| Compound | Case | Functional | Remark | Result |
|---|---|---|---|---|
| O-site N near the a-Al$_2$O$_3$/a-In$_3$GaZn$_2$O$_8$ interface | 2.4 Å into the amorphous In3GaZn2O8 from interface 1, at a site bonded to 2 Ga + 1 Zn | TASK | one site in one model; the glass itself may hold the carrier; includes a wider rearrangement of the stack; not converged with the cell's size; its depth differs with its charge; the same calculation in HSE06 missed its lab check | +5/0 CTL referenced to the VBM of amorphous In$_3$GaZn$_2$O$_8$ 0.94 eV |
| regular O atom (as a self-trapping site) near the interface of amorphous HfO2 on amorphous In3GaZn2O8 | 1.3 Å into the amorphous In3GaZn2O8 from interface 1, at a site bonded to 1 Hf + 2 In | HISS | one site in one model; a metastable level in HSE06; the glass itself may hold the carrier; the same calculation in HSE06 missed its lab check | +2/+1 CTL referenced to the VBM of amorphous In$_3$GaZn$_2$O$_8$ 0.90 eV; +1/0 CTL referenced to the VBM of amorphous In$_3$GaZn$_2$O$_8$ 0.23 eV |